Simulation summary

monoclinic PtPd2NiSi4 (Pm) was studied in PW91, where its V/N equals 14.6 Å3/atom.

Within DFT-PBE, tetragonal niobium disilicide (I4/mmm) (on the lattice of WSi2) is found to have a density of states N(E) averaged over approximately E_F ± 0.2 eV of 0.320 states/eV per atom and an average Fermi velocity of 6.748 10⁵ m/s.

Within PBE+D3(BJ), monoclinic ordered MoS0.25Se0.25Te1.5 (Pm) (+1% uniaxial strain along [010], other dimensions held) is found to have a calculated direct gap E_g,dir of 0.705 eV.

orthorhombic Ga3As2Sb (Imm2) (-3% biaxial strain in the (100) plane) was studied in DFT-r2SCAN, where its energy relative to the unstrained structure equals 21.43 meV atom⁻¹ and its average in-plane normal stress (+ tensile, − compressive) equals -4.662 GPa.

Within DFT-PBEsol, rhombohedral Co2CuAl2 (R3m) (on the lattice of Ag2CuAl2) is found to have a density of states N(E) averaged over approximately E_F ± 0.2 eV of 0.869 states/eV per atom, a spin polarization near E_F of -53.03 %, a highest spin moment of any atom of 1.868 μB, a free-carrier plasma energy averaged over all directions of 5.606 eV, an intraband plasma energy for polarisation parallel to the basal plane of 5.671 eV and a Drude ħω_p (c-axis component) of 5.473 eV.

cubic Hg2Bi (Fd-3m) was studied in DFT-PBE, where its mass per unit volume equals 12.36 g/cm^3, its average nearest-neighbor distance equals 3.248 Å, its unit-cell parameter a equals 8.688 Å and its average of the 6 shortest interatomic distances from the Hg site equals 3.071 Å.

Within AM05, cubic ordered Sr0.5Ca0.5SnO3 (Fm-3m) is found to have a calculated energy gap of 1.19 eV.

Within PET-OMAD-S (machine-learned potential), tetragonal platinum digermanide (I4/mmm) is found to have a formation enthalpy of -0.02 eV/atom.